Calculated properties

ordered Sn$_{0.5}$Si$_{0.5}$C$_3$ (Amm2), uniaxial strain ∥ [010]: -2% / LDA / calculated band gap 0.00 eV
ordered Mg$_{0.5}$Cd$_{0.5}$Ag (P4/mmm) / rMGGAC / calculated band gap 0.00 eV